DFT results

Zr₂Co₂Ag (space group Immm), using the Zr₂Co₂Cu cell parameters | r²SCAN | mean nearest-neighbor separation 2.403 Å | average distance from the Ag site to its 4 nearest neighbors 2.500 Å